DFT results

Within r2SCAN, Sc3TaRu4 (114) (I4/mmm, no. 139) is found to have a WF of 4.14 eV.
CuInTe2 (I-42d, no. 122) was studied in r2SCANh, where its magnetization M equals 0.00 μB/atom.
Within r2SCAN+rVV10, a neutral Se vacancy in rhombohedral Bi2Se3 (R-3m) is found to have a change in net spin moment caused by a single vacancy of 0.00 μ_B.
Mn2Co3Ga (Cmmm, no. 65) was studied in r2SCAN, where its V/N equals 11.5 Å³/atom.
spinel CdAl2S4 (100) was studied in r2SCAN, where its γ_surf equals 0.66 J/m^2.
Mg2CdS3 (Cmc21, no. 36) was studied in derived from HSE06, and from the study of self-trapping (r2SCAN+rVV10, with the carrier's self-interaction removed), with any spin-orbit correction, where its theoretical band gap (including any spin-orbit correction) minus the self-trapped hole level depth equals 2.42 eV.
Within HSE06, Zr4ReO3(PO4)(P2O7)3 (P1, no. 1) is found to have a theoretical minimum direct band gap of 2.85 eV.
Within HSE06 with spin-orbit coupling where it matters, at 300 K, BaAg2Te2 (Pnma, no. 62) is found to have a valence-band DOS effective mass md* from HSE06 of 0.46 m_0.
Ta2NbB4 (Immm, no. 71) was studied in r2SCAN, where its magnetization M equals 0.00 μB/atom.
beta-NaFeO2-type ZnGeN2 was studied in r2SCANh, where its theoretical minimum direct band gap equals 3.13 eV, its theoretical Eg (with SOC) equals 3.13 eV, its density ρ equals 6.12 g/cm^3 and its formation energy with respect to competing phases equals -232 meV atom⁻¹. Measurements on it find a band gap of 3.4 eV (direct) and a band gap of 3.3 eV (orthorhombic, direct).
Within r2SCAN, Cu7Si (Fm-3m) is found to have a V/N of 11.5 Å³/atom.
Sc2Cl3 (C2/m) was studied in vdW-DF3-opt2, where its V/N equals 21.9 Å³/atom.
Within HSE06, Ba3Ti2O7 (Fmm2, no. 42) is found to have a theoretical VBM–CBM gap of 3.89 eV.
Within r2SCAN, Ac4Pt3Te (10-13) (P63/mmc, no. 194) is found to have a γ_surf of 0.87 J/m^2.
MoCo (R-3m, no. 166) was studied in r2SCAN, where its G-modulus equals 91 GPa and its Young's modulus (Y) equals 241 GPa.
Within r2SCAN, Be15CoO16 (Cm, no. 8) (remark: the magnetic order is undecided) is found to have a max. atomic moment of 2.35 μ_B, a magnetic polarization J of 0.15 T and an energy advantage of parallel spin alignment over the best alternative arrangement of 0.0 meV per magnetic atom.